Simulation summary

| crystal | symmetry | case | theory | result |
|---|---|---|---|---|
| monoclinic GaAl₄P₄As(010) surface | Cm | 3.9-Å-thick slab | LAK | E_vac − E_CBM 3.54 eV |
| rhombohedral BaPdAgZn(112̄0) surface | R3m | 4.5-Å-thick slab | r2SCAN+D3(BJ)-ATM | density of states within about 0.2 eV of the Fermi energy 0.444 states/eV per atom |